Calculated properties

compound, symmetry, system, method, remark, result
monoclinic Nb₃PS₆, #11, -, r2SCAN, -, cell volume per atom 19 A^3/atom
orthorhombic K₂BC₃N₃(010), #43, 6.6 Å thick film, r²SCAN+rVV10, -, surface energy 0.3 J/m2
trigonal BaMg₂SbBi, #156, "Sn substituting for Sb, 1 in every 9 substituted", r²SCAN+SOC, doubtful, substitutional energy 1.5 eV
pyrite-type PdN₂(001), -, 7.3 Å thick film, HISS, -, E_vac − E_CBM 4.3 eV
monoclinic Ca₆Mg₃Cu₁₀Au₂Ga₉, #5, middle impurity pair, SevenNet-l3i5 (machine-learned potential), -, pair interaction energy (negative = attractive) -0.011 eV
TaZn8, I4/mmm, "(100) surface, 12.3 Å film", WC, doubtful: it includes the strain energy of another functional's geometry, surface energy 1.5 J/m2
Ni5Sn, R32, "Zn substituting for Ni (next to 9 Ni and 3 Sn), 1 in 20", LDA, doubtful: it includes the strain energy of another functional's geometry, substitutional energy -0.2 eV
tetragonal Pd₅PtAl₂, #139, -, MACE-MPA-0 (machine-learned potential), -, bulk modulus B 159 GPa
monoclinic SrZn₃, #12, -, PET-OMAD-S (machine-learned potential), -, formation energy per atom -0.2 eV per atom
monoclinic Ba₂P₇Br, #11, "neutral P vacancy (site 5 of 5), 40-atom supercell, elemental reference states", SevenNet-l3i5 (machine-learned potential), -, E_form 1.0 eV
tetragonal Ca₂Pd₄SnGe₃, #115, "Si substituting for Ge (4-fold site), 1 in every 12 substituted", MACE-MPA-0 (machine-learned potential), -, substitutional energy 0.1 eV
hexagonal ordered Sn₀.₅Ge₀.₅(0001), #194, H-terminated 21.2 Å slab, r²SCAN+D3(BJ), -, ionisation energy 4.5 eV
orthorhombic HfWSi, #62, "Sb substituting for Si, 1 in every 8 substituted", PBEsol, -, substitutional energy 2.2 eV
orthorhombic Hf₆TiMoC₆N₂, #44, -, WC, doubtful: it includes the strain energy of another functional's geometry, formation energy per atom -1.1 eV per atom
orthorhombic Ga, #63, -, SOGGA, -, average DOS within approximately ±0.4 eV of the Fermi level 0.356 states/eV per atom
trigonal Mo₃S₃Se₂Te, #156, "neutral Mo vacancy (next to 6 S), 36-atom supercell, elemental reference states", BEEF-vdW, doubtful: it includes the strain energy of another functional's geometry, E_form 6.1 eV
tetragonal TiBi₄(101), #124, 8.9 Å thick film, PBEsol, "doubtful: the average over energy may be far from the value at the Fermi level itself, and can even change the other way", average DOS within approximately ±0.2 eV of the Fermi level 0.591 states/eV per atom
Ta3As, P1, "neutral As interstitial, 32-atom cell, As-rich", PET-OMAD-S (machine-learned potential), -, E_form 3.3 eV
orthorhombic Rb₃AuSn₄(100), #59, 14.1 Å thick film, HSE06, -, surface energy 0.2 J/m2
hexagonal CoNi₂InSb, #187, -, AM05, -, average DOS within approximately ±0.4 eV of the Fermi level 0.837 states/eV per atom
monoclinic Sr₂MgPt₂Sn₃, #8, -, r2SCAN, -, average DOS within approximately ±0.2 eV of the Fermi level 0.369 states/eV per atom
tetragonal CoGe₂, #140, -, PBEsol+DMFT, -, maximum dynamically screened moment of a d shell in the paramagnetic state 0.119 Bohr magnetons; largest instantaneous d-shell magnetic moment 1.378 Bohr magnetons; mass enhancement m*/m 1.246
CdZn5S3Se3, Cm, "Al substituting for Zn (site 3 of 5), 1 in 15", HSE06, doubtful: it includes the strain energy of another functional's geometry, substitutional energy 1.3 eV
monoclinic Zr₃W₃N₄(100), #5, 7.8 Å thick film, PBEsol, -, vacuum work function 3.5 eV
MnSn, P6/mmm, "(10-11) surface, 4.2 Å film", MACE-MPA-0 (machine-learned potential), -, surface energy 1.2 J/m2
tetragonal LaYAuZn(110), #99, 7.7 Å thick film, PBEsol, -, surface energy 1.0 J/m2
hexagonal Ti₂TaZn₆, #191, "Au substituting for Zn, 1 in every 18 substituted", PBEsol, -, substitutional energy -0.3 eV
RuCoGaGe, F-43m, "Sn substituting for Ga, 1 in 8", PBEsol, doubtful, substitutional energy 1.4 eV
tetragonal AgCuZn₂(100), #119, 9.3 Å thick film, HSE06, doubtful: it includes the strain energy of another functional's geometry, surface energy 1.1 J/m2
tetragonal Zr₃GeO₈, #121, "neutral interstitial Li, 24-atom supercell, elemental reference states", AM05, doubtful: it includes the strain energy of another functional's geometry, E_form 1.5 eV
C15 HfFe2, Fd-3m, "Ta substituting for Hf, 12.5% Ta", PBEsol+DMFT, -, maximum dynamically screened moment of a d shell in the paramagnetic state 0.963 Bohr magnetons; largest instantaneous d-shell magnetic moment 2.036 Bohr magnetons
Pd7Au3, C2/m, -, PBEsol, -, average DOS within approximately ±0.2 eV of the Fermi level 1.299 states/eV per atom